First-principles data

| formula | space group | method | remark | average altermagnetic (AM) splitting of opposite-spin bands [eV] | largest altermagnetic splitting between spin-up and spin-down bands [eV] | degree of spin polarisation of a current flowing in the best direction [%] |
|---|---|---|---|---|---|---|
| CoNb$_{3}$S$_{6}$ | #182 | r2SCAN | not an altermagnet | 0.000 | 0.00 | 0.00 |